DFT results

| Compound | System | Method | Remark | Result |
|---|---|---|---|---|
| a-InGaZnO4 | In atom (bonded to 5 O; 3.69 Å from the defect) at interstitial H (charge -1; as H on metal; nearest metals Ga at 1.6 Å, Zn at 2.0 Å, Ga at 2.8 Å, In at 3.0 Å and Ga at 3.3 Å) | HSE06 on r²SCAN geometries | such values missed their lab check, which had only other elements; a learned potential made the glass; usually not the lowest form at this charge; includes a lasting rearrangement of the glass | ¹¹⁵In quadrupolar coupling constant C_Q -174 MHz |
| Ru(CO)2 + H channel of gas-phase RuH(CO)2 dissociation | - | PBE0-D3(BJ)//ωB97X-D3(BJ) | not checked against measurements | BDE(0 K) 2.64 eV |
| zinc blende AlN co-doped with 16.7% Ca and 8.33% Ta on the cation sites | zero external stress, random alloy modelled by one Al36Ca8Ta4N48 SQS | r²SCAN+rVV10 | not checked against measurements | a-axis lattice parameter 4.538 Å |
| atomic hydrogen adsorbed on iridium (211) with oxygen preadsorbed at 3.7 atoms/nm² | slab cell with a surface area of 1.09 nm² | RPBE//rev-vdW-DF2 | the same calculation in rev-vdW-DF2 missed its lab check on clean surfaces | formation energy relative to H2(g) -0.37 eV; ΔΔE_ads vs. clean surface (positive = weaker binding) 0.28 eV |